When the Ge vacancy in titanite-type CaGe2O5 in C2/c (site multiplicity 4, Wyckoff letter e, coordinates 0 0.69 0.25) is calculated with r2SCAN with HSE06 band edges (remark: further charges may be stable), the trap level Et − Ev (+3/+2) is 0.49 eV, the trap depth Ec − Et (+3/+2) is 4.14 eV, the trap level Et − Ev (+2/+1) is 1.50 eV, the trap depth Ec − Et (+2/+1) is 3.13 eV, the trap level Et − Ev (+1/0) is 2.00 eV and the trap depth Ec − Et (+1/0) is 2.63 eV. We ran PBE0 on the H–H complex (H(i)–H(i)) in sinoite (Si2N2O) (remark: the host may rearrange around H_i–H_i(-2)) and found that its trap level Et − Ev (0/-2) is 5.92 eV. When a C-for-As substitution in SrZnAsF in P4/nmm is calculated with DD-RSH-CAM (remark: further charges may be stable), the trap level Et − Ev (0/-1) is 0.70 eV and the trap depth Ec − Et (0/-1) is 1.25 eV. When the Ca vacancy in CaSc2S4 in Pnma is calculated with DFT-HSE06, the trap level Et − Ev (0/-2) is 0.53 eV and the trap depth Ec − Et (0/-2) is 1.74 eV. We ran r2SCAN with HSE06 band edges on the N vacancy in SrMg3SiN4 in I4_1/a (16f site, fractional coordinates 0.05, 0.08, 0.2) (remark: further charges may be stable) and found that its trap level Et − Ev (+3/+2) is 0.49 eV, its trap depth Ec − Et (+3/+2) is 3.27 eV, its trap level Et − Ev (+2/+1) is 1.07 eV, its trap depth Ec − Et (+2/+1) is 2.70 eV, its trap level Et − Ev (+1/0) is 3.41 eV and its trap depth Ec − Et (+1/0) is 0.35 eV. We ran DFT-HSE06 on the Al–Cu complex (Al(Si)–Cu(i)) in alpha-quartz SiO2 in P3_221 and found that its trap level Et − Ev (+1/0) is 2.63 eV and its trap depth Ec − Et (+1/0) is 5.15 eV. When N on O's site in ScIn(BO3)2 in R-3 is calculated with r2SCAN with HSE06 band edges (remark: further charges may be stable), the trap level Et − Ev (0/-1) is 2.81 eV and the trap depth Ec − Et (0/-1) is 3.17 eV. We ran r2SCAN with HSE06 band edges on a Ta-on-Sc antisite in wolframite-type ScTaO4 and found that its trap level Et − Ev (+2/+1) is 4.55 eV, its trap depth Ec − Et (+2/+1) is 1.25 eV, its trap level Et − Ev (+1/0) is 4.93 eV, its trap depth Ec − Et (+1/0) is 0.87 eV, its trap level Et − Ev (0/-1) is 5.31 eV and its trap depth Ec − Et (0/-1) is 0.50 eV. We ran r2SCAN+rVV10 with HSE06 band edges on Ba on Au's site in Au3NbTe4 in P-43m and found that its trap level Et − Ev (+1/0) is 0.96 eV and its trap depth Ec − Et (+1/0) is 0.62 eV. We ran r2SCAN with HSE06 band edges on a C-for-N substitution in ScWN3 in R3c (remark: further charges may be stable) and found that its trap level Et − Ev (+3/-1) is 1.72 eV and its trap depth Ec − Et (+3/-1) is 0.72 eV. We ran r2SCAN with HSE06 band edges on a H interstitial in ordered ZnTe0.2Se0.8 in I-4m2 and found that its trap level Et − Ev (+1/-1) is 1.25 eV and its trap depth Ec − Et (+1/-1) is 0.82 eV. When a Br-for-Se substitution in Ta2Pd3Se8 in Pbam (site multiplicity 4, Wyckoff letter h, frac. coords 0.07 0.38 0.5) is calculated with DFT-HSE06, the trap level Et − Ev (+1/0) is 0.92 eV and the trap depth Ec − Et (+1/0) is 0.31 eV.